Ta-Rh-Al compound Ta2RhAl3 (P6_3/mmc, No. 194) | HSE12s | mean density of states in a window of roughly ±0.4 eV centred on EF 0.479 states/eV per atom
Hf-Cu-Zn compound Hf5CuZn4 (P4/mmm, No. 123), (101) facet, 9.5 Å film | HSE06 | computed band gap Eg 0.0 eV
wolframite InTaO4 (P2/c), Ir substituting for Ta, 1 in 4 | TPSS | net spin magnetization integrated over the cell 2 Bohr magnetons | maximum local spin moment 1.056 Bohr magnetons
strontium calcium oxide Sr2CaO3 (P-3m1, No. 164), (10-10) facet, 6.1 Å film | HSE06 | average nearest-neighbor distance 2.245 Å | separation of the film's two opposite outermost atomic planes 4.620 Å | shortest interatomic distance d_min 2.141 Å
Hf3NbMo2N6 (R3), Zr substituting for Hf (site 3 of 3), 1 in 12 | r2SCAN | mean density of states in a window of roughly ±0.4 eV centred on EF 0.271 states/eV per atom
magnesium aluminum selenide MgAl2Se4 (I-4, No. 82), I incorporated on the Se sublattice, 1 in 20 | HSE06 (remark: doubtful: it includes the strain energy of another functional's geometry) | substitution energy E_sub 2.8 eV
rubidium rhenium bromide Rb2ReBr6 (Fm-3m, No. 225) | LDA (remark: not the ground state) | E_form -1.3 eV/atom
vanadium bromide VBr2 (P-3m1, No. 164), neutral Br self-interstitial, 27-atom cell | rVV10 (remark: not the ground state) | net spin magnetization integrated over the cell 26 Bohr magnetons | maximum local spin moment 2.684 Bohr magnetons
Tb-Tl compound TbTl3 (Pm-3m, No. 221), (111) facet, 5.4 Å film | LDA (remark: not the ground state) | near-EF spin polarization -82.36 % | maximum local spin moment 5.657 Bohr magnetons
CaPtZn3 (Cmcm), (110) surface, 15.4 Å film | PET-OMAD-S (machine-learned potential) | specific surface energy 1.0 J m⁻²
L12 TiAl3, Ge incorporated on the Al sublattice, 1 in 24 | PBEsol | mean density of states in a window of roughly ±0.4 eV centred on EF 0.569 states/eV per atom
Ru-Fe-Ir compound RuFeIr3, film, in (001) orientation,, about 10 Å thick (on the ordered crystal's own axes), with Co for the outermost Ir | BEEF-vdW | mean density of states in a window of roughly ±0.2 eV centred on EF 1.428 states/eV per atom | near-EF spin polarization -4.35 % | maximum local spin moment 2.128 Bohr magnetons
TiS3 (P21/m), Rh substituting for Ti, 1 in 8 | HSE06+D3(BJ) | computed largest energy gap near the Fermi level 1.034 eV | computed E_gap (HOMO-LUMO) 0.000 eV [experiment: undoped TiS3 (P21/m): band gap 1.3 eV]
Co-Zn-Al compound Co2ZnAl3 (P4/mmm, No. 123), (110) facet, 8.1 Å film | PET-OMat-S (machine-learned potential) | specific surface energy 1.5 J m⁻²
cesium indium chloride Cs2InCl5 (P4/mmm, No. 123), Te incorporated on the Cl sublattice (6-fold site), 1 in 20 | DD-r2SCANH | computed E_gap (HOMO-LUMO) 3.683 eV | net spin magnetization integrated over the cell 1 Bohr magnetons | maximum local spin moment 0.589 Bohr magnetons
KNaCdSnS4 (I-4, No. 82), (100) facet, 10.5 Å film | SCAN+rVV10 | electron affinity χ 3.9 eV
La-Rh-Ni-Sn compound La3RhNi2Sn3 (P-62m, No. 189), (10-10) facet, 19.2 Å film | r2SCAN | work function 2.6 eV
hafnium platinum selenide Hf3Pt2Se10 (C2/m, No. 12) | r2SCAN+D3(BJ) | directionally averaged hole effective mass (harmonic mean) 0.595 m_0
Cs2HfBrI5 (I4mm, No. 107), Rb incorporated on the Cs sublattice, 1 in 8 | r2SCAN | unit cell dimension a 8.316 Å | length of lattice vector c 11.53 Å | mean dopant-site bond length (CN = 12) 4.112 Å | per-atom volume change ΔV/V0 -0.502 %
CuAu-I-type PtMn, Nb incorporated on the Mn sublattice, 1 in 16 | MACE-MPA-0 (machine-learned potential) (remark: doubtful: it relaxed to a cell whose proportions differ from the given one's by over 8%) | substitution energy E_sub -0.3 eV
W-Pt-Pd compound W2Pt3Pd (Pmm2, No. 25), (110) facet, 6.8 Å film | PBEsol | work function 5.3 eV
platinum nickel silicide PtNi3Si5 (P3m1, No. 156), In incorporated on the Si sublattice (site 5 of 5), 1 in 20 | optB88-vdW | mean density of states in a window of roughly ±0.4 eV centred on EF 0.305 states/eV per atom
Li3SrNb4O12 (Im-3), neutral Li vacancy, 40-atom cell, from the pure elements | r2SCAN | E_f 2.2 eV
nickel cobalt selenide NiCo2Se4 (C2/m, No. 12), (010) facet, 7.1 Å film | optPBE-vdW | mean density of states in a window of roughly ±0.2 eV centred on EF 0.744 states/eV per atom
KRbSn2S2O (C2/m, No. 12) | PBEsol | E_form -1.0 eV/atom
Mg-Ir-Cu compound Mg4IrCu (P4/mmm, No. 123), neutral Mg-on-Cu antisite defect, 24-atom cell, from the pure elements | r2SCAN+SOC | E_f 0.6 eV
CsSrCl3 (P4/mbm) | PBEsol+D3(BJ) | elastic stiffness constant C44 7.42 GPa | Poisson's ratio from the Hill-averaged bulk and shear moduli 0.338 | polycrystalline longitudinal elastic wave velocity vl 3.450 km s⁻¹ | vt (polycrystal) 1.707 km s⁻¹ | Debye temperature from elastic constants 178.5 K
yttrium palladium silicide Y2Pd5Si2 (P4/mmm, No. 123), Bi incorporated on the Si sublattice, 1 in 8 | r2SCAN-L (remark: doubtful: it includes the strain energy of another functional's geometry) | substitution energy E_sub 2.0 eV
HgSbAs (P3m1), Ga substituting for Sb, 1 in 9 | HSE06 | substitution energy E_sub -0.4 eV
HfTiNbSi6 (Cm), neutral Si vacancy (next to 4 Hf, 1 Nb and 4 Si), 36-atom cell, from the pure elements | r2SCAN+SOC (remark: doubtful: it includes the strain energy of another functional's geometry) | E_f 2.0 eV
MgScRuIrZn2 (P1, No. 1) | BLYP | mean density of states in a window of roughly ±0.4 eV centred on EF 0.480 states/eV per atom
K2HSBr (P21/m), (010) surface, 12.0 Å film | HSE06 | electron affinity χ 1.5 eV